crystal, symmetry, system, method, remark, "near-Fermi-level density of states (DOS, window half-width ≈ 0.2 eV) [states/eV per atom]"
tetragonal Pt4Ag, #87, "(100) surface, 9.4 Å thick film", PBEsol, -, 1.511
WMo, Fd-3m, "(111) surface, 3.6 Å film", TM, -, 2.047
tetragonal MoPd3, #139, "(100) surface, 5.7 Å thick film", rev-vdW-DF2, -, 1.295
Ti6MoCo5, Cmmm, "(010) surface, 6.3 Å film", PBEsol, doubtful, 0.764